DFT results

Formula; Symmetry; Theory; E_f [eV per atom]; expt.
In1 La3 Mg2; No. 164; DFT-r2SCAN; -0.3; -
Co1 F5 Li3; No. 4; DFT-HSE06; -2.8; -
H3 Li3 Ni1; No. 123; DFT-r2SCAN; -0.3; -
Nb3 Se2; No. 139; optB86b-vdW; -0.6; -
YbNiAl4; Cmcm; DFT-r2SCAN; -0.5; -
hydrogen iodide (HI); No. 198; r2SCAN+rVV10; 0.0; -
Li2PbMnF6; R3; r2SCAN+U; -2.9; -
R-niobium pentoxide; -; DFT-r2SCAN; -2.9; Nb2O5 (phase not stated): formation enthalpy = -463.2 kcal/mol (298 K)
δ′-LiAl3; Pm-3m; DFT-r2SCAN; -0.1; -
Ba3 F4 Mg1 Te2; No. 119; DFT-r2SCAN; -3.2; -
chromium(II) fluoride (CrF2); No. 14; r2SCAN+U; -2.7; formation enthalpy = -778 kJ/mol (298 K)
germanium diselenide (GeSe2); No. 33; r2SCAN+D4; -0.3; GeSe2 (phase not stated): formation enthalpy = -93.2 kJ/mol (single crystal, 298.15 K, mean of two discrepant calorimetric methods, uncertainty 12 kJ/mol, fluorine combustion)